TiNiSi2 in P4/mmm by revTPSS -> N(E) within ~0.4 eV of E_F 0.499 states/eV per atom
(0001) β-Si₃N₄ surface, 5.8-Å-thick slab by HSE06@PBE -> ionization potential (IP) 7.07 eV
fluorite-type CoSi2 in Fm-3m, (111) surface, 9.2 Å film by DFT (LDA) -> work function Φ 5.32 eV [measured: CoSi2 (Fm-3m): work function 4.4 eV (approximate mid-value of reported values)]
(110) GeCSi₄ surface in P1̄, 13.8-Å-thick slab by DFT-PBEsol -> surface energy γ 1.94 J m-2
ordered AlP₀.₆Sb₀.₄ in I4̄m2, neutral Al vacancy (V_Al) (site 1 of 3), 30 atoms per supercell, pure elements as reference by MACE-MPA-0 (machine-learned potential) -> formation energy E_f 2.11 eV
ordered Sn₀.₅Ge₀.₅Se, 2D sheet by DFT-PBE (remark: doubtful) -> electron affinity (EA) 3.97 eV
ordered CuIn₀.₅Ga₀.₅O₂ in P2/m, neutral interstitial Cu (Cuᵢ), periodic cell with 32 atoms by DFT-PBEsol -> computed largest energy gap near the Fermi level 0.331 eV, computed energy gap between occupied and unoccupied states 0.000 eV
(001) B20 MnSi surface, 6.8-Å-thick slab by DFT-PBE -> surface energy γ 2.06 J m-2
NbSnS₃Se in Cm, 2D sheet, 2 ML by r²SCAN+SOC -> N(E) within ~0.2 eV of E_F 0.170 states/eV per atom
Na5Cl3Br2 in C2/m by MACE-MPA-0+D3(BJ) (machine-learned potential) -> V/N 23.4 Å³/atom
TiGe₂O₆ in C2/c by DFT-r2SCAN -> a 9.974 Å, unit-cell edge length b 8.902 Å, unit cell dimension c 5.563 Å, ρ_calc 4.133 g/cm^3, average nearest-neighbor distance 1.756 Å, β angle of the conventional unit cell 109.8 °
(010) intermetallic Cu₂Al₅ surface in P1̄, 11.3-Å-thick slab by MACE-MPA-0 (machine-learned potential) (remark: doubtful) -> surface energy γ 0.82 J m-2
ordered LaAl₁.₅In₀.₅ in Pmm2, Zn on the Al site (Zn_Al) (next to 2 Al and 1 In), 4.17% Zn-doped by DFT-PBEsol -> N(E) within ~0.4 eV of E_F 0.578 states/eV per atom
calcium chloride CaCl₂ in Fm3̄m, (111) surface, 3.8-Å-thick slab by DFT-r2SCAN -> surface energy γ 0.22 J m-2
barium cadmium antimonide BaCd₂Sb₂ in P3̄m1, (101̄1) surface, 7.5-Å-thick slab by DFT-PBE -> surface energy γ 0.25 J m-2
(0001) D019 Fe₃Ga surface, 6.2-Å-thick slab by DFT-PBEsol -> surface energy γ 2.20 J m-2
delta-MoN in P63mc, neutral N interstitial, 32-atom cell by DFT-PBEsol -> N(E) within ~0.4 eV of E_F 0.420 states/eV per atom
SnSb₂Te₄, P on the Te site (P_Te) (6-fold site) in a sheet, 25% P-doped by TPSS -> work function Φ 4.87 eV
ordered GeS₀.₅Se₀.₅ in Pmc2₁, 2D sheet, 2 ML by rev-vdW-DF2 (remark: doubtful) -> electron affinity (EA) 3.64 eV
(110) intermetallic Mo₂Cr surface in I4/mmm, 6.5-Å-thick slab by WC (remark: doubtful) -> N(E) within ~0.2 eV of E_F 1.098 states/eV per atom
Si₃CGe₂ in I4̄m2 by PET-MAD-S 1.6 (machine-learned potential) -> formation energy per atom 0.35 eV/atom
TaNbN2 in P-6m2, neutral Nb-on-Ta antisite, 36-atom cell, from the pure elements by MACE-MPA-0 (machine-learned potential) -> formation energy E_f 0.04 eV
CoCu in P-6m2, (11-20) surface, 4.9 Å film by DFT-PBE -> N(E) within ~0.2 eV of E_F 1.067 states/eV per atom, largest atomic spin magnetic moment 1.803 Bohr magnetons
(001) rutile TiO₂ surface in P4₂/mnm, 5.8-Å-thick slab by DFT-HSE06 -> electron affinity (EA) 3.45 eV [measured: TiO2 (rutile, P42/mnm): electron affinity 3.9 eV (approximate)]